{"compound": "amorphous SiO2 with 4.1 Si-CH3 per nm²", "system": "band of the symmetric Si-C stretch of CH3 bonded to Si (mixed with the rock of CH3 bonded to Si; motion of the slab's own bonds; one mode per cell), 1.5 nm² cell", "method": "r²SCAN+rVV10", "remark": "such values missed their lab check in r2SCAN+rVV10; one small patch, and a learned potential made the glass; less sure, as it couples to atoms that were held", "harmonic vibrational frequency [1/cm]": 695, "ν̃_harm with H replaced by ²H [1/cm]": 595}
{"compound": "Si(110) with 100% of its topmost atoms present as Si–H (one H each)", "system": "band of the antisymmetric Hf-Cl stretch of Cl bonded to Hf (2 modes per cell) at the reacting site after the step Si-H* + HfCl4 → Si-HfCl3* + HCl, A_cell = 1.3 nm²", "method": "GGA-PBEsol", "remark": "the product may have lower forms", "mean harmonic wavenumber weighted by IR intensity [1/cm]": 391}